{"formula": "non-crystalline InGaZnO4 carrying 6.9 OH per nm² of surface", "case": "surface Ga atom (bonded to 4 O, and to F of the adsorbate; 1.1 Å below the adsorbate-free surface's top heavy atom) beside the adsorbed product of the step O-H* + WF6 → O-WF5* + HF, θ = 0.86 nm⁻²", "xc": "r²SCAN+rVV10", "remark": "one small patch, and a learned potential made the glass; the surface is metastable, as it has a lower form; the product may have lower forms", "minimum Ga–O bond length [Å]": 1.84, "maximum Ga–O bond length [Å]": 1.97, "Ga(surface)-F(adsorbate) bond distance [Å]": 1.94}